formula; symmetry; system; method; atomic volume [A^3/atom]
Ag1 As1 Li1 Mn1 Te4; I-4; -; BEEF-vdW; 32
Al5 As4 In2 P3; R3m; under 3 GPa pressure; PBEsol; 22
V6WFe; Amm2; -; PET-OMat-S (machine-learned potential); 13
Cu7 W6; R-3m; -; r²SCAN; 13